1. rock salt zirconium carbide, (001) slab, 9.4 Å slab: GGA-PBEsol electronic density of states near the Fermi level (within about 0.2 eV) 0.156 states/eV per atom
2. ordered In₀.₅Ga₀.₅Te (space group R3̄m), (112̄0) slab, 6.4 Å slab: r2SCAN meta-GGA electronic density of states near the Fermi level (within about 0.2 eV) 0.255 states/eV per atom
3. NbWMo2 (space group Cmmm): GGA-PBEsol electronic density of states near the Fermi level (within about 0.2 eV) 0.449 states/eV per atom, average band velocity magnitude at EF 7.453 10⁵ m/s, Hill shear modulus 118.0 GPa, VRH Young's modulus 308.2 GPa, Voigt-Reuss-Hill Poisson ratio ν_VRH 0.305, longitudinal acoustic velocity (polycrystalline average) 5.861 km s⁻¹
4. TiAu, (110) film, about 7 Å thick, with Pt for the outermost Au: DFT-LDA electronic density of states near the Fermi level (within about 0.2 eV) 1.336 states/eV per atom, electron spin polarization in an energy window around EF 3.89 %, maximum local spin moment 0.281 Bohr magnetons
5. B1 tantalum carbide: GGA-PBE electronic density of states near the Fermi level (within about 0.2 eV) 0.313 states/eV per atom, average band velocity magnitude at EF 9.612 10⁵ m/s
6. NiAl₂ (space group Immm), (001) slab, 12.0 Å slab: GGA-PBE electronic density of states near the Fermi level (within about 0.2 eV) 0.509 states/eV per atom
7. rock salt scandium nitride, (001) slab, 8.9 Å slab: GGA-PBEsol electronic density of states near the Fermi level (within about 0.2 eV) 0.018 states/eV per atom
8. B31 nickel monosilicide, (001) slab, 11.2 Å slab: r2SCAN meta-GGA electronic density of states near the Fermi level (within about 0.2 eV) 0.365 states/eV per atom
9. alpha-tin monoxide: DFT-LDA (remark: doubtful) electronic density of states near the Fermi level (within about 0.2 eV) 0.033 states/eV per atom
10. CoNiGeSi (space group Pmn21): GGA-PBEsol electronic density of states near the Fermi level (within about 0.2 eV) 0.371 states/eV per atom
11. Ba2PdO3, (100) film, about 10 Å thick: r2SCAN meta-GGA electronic density of states near the Fermi level (within about 0.2 eV) 0.252 states/eV per atom
12. AgSe (space group F4̄3m), (110) slab, 10.5 Å slab: PW91 electronic density of states near the Fermi level (within about 0.2 eV) 0.931 states/eV per atom
13. SnPbGe2 (space group R3m), (11-20) surface, 8.9 Å film: GGA-PBE (remark: doubtful) electronic density of states near the Fermi level (within about 0.2 eV) 0.140 states/eV per atom
14. TaW₂ (space group Fmmm): GGA-PBE electronic density of states near the Fermi level (within about 0.2 eV) 0.441 states/eV per atom, average band velocity magnitude at EF 7.774 10⁵ m/s
15. Mg₂Ag (space group I4/mmm), (001) slab, 20.2 Å slab: PBE+D2 (remark: doubtful: the k-mesh, or the interpolation on it, may be too coarse) electronic density of states near the Fermi level (within about 0.2 eV) 0.283 states/eV per atom
16. cupric oxide (CuO) (space group P4₂/mmc), (101) slab, 5.0 Å slab: GGA-PBE electronic density of states near the Fermi level (within about 0.2 eV) 0.720 states/eV per atom
17. β-cobalt, (001) slab, 3.5 Å slab: RPBE electronic density of states near the Fermi level (within about 0.2 eV) 1.220 states/eV per atom, electron spin polarization in an energy window around EF -73.69 %, maximum local spin moment 1.798 Bohr magnetons
18. NbSSe (space group R3m): vdW-DF-cx electronic density of states near the Fermi level (within about 0.2 eV) 0.891 states/eV per atom, average band velocity magnitude at EF 2.310 10⁵ m/s
19. PtNi₃Al₄ (space group P4/mmm), (110) slab, 4.1 Å slab: DFT-LDA electronic density of states near the Fermi level (within about 0.2 eV) 0.659 states/eV per atom
20. B33 ZrNi, (010) slab, 9.9 Å slab: GGA-PBEsol electronic density of states near the Fermi level (within about 0.2 eV) 0.906 states/eV per atom
21. SiC (space group Pmma), (100) surface, 7.5 Å film: r2SCAN meta-GGA electronic density of states near the Fermi level (within about 0.2 eV) 0.250 states/eV per atom
22. TiPtCuAl3 (space group Amm2), (010) surface, 5.5 Å film: GGA-PBE electronic density of states near the Fermi level (within about 0.2 eV) 0.627 states/eV per atom
23. HfZr₂N₃ (space group I4/mmm), (001) slab, 20.6 Å slab: GGA-PBE electronic density of states near the Fermi level (within about 0.2 eV) 0.345 states/eV per atom
24. L12-ordered Au₃Cu: PW91 electronic density of states near the Fermi level (within about 0.2 eV) 0.315 states/eV per atom, average band velocity magnitude at EF 8.284 10⁵ m/s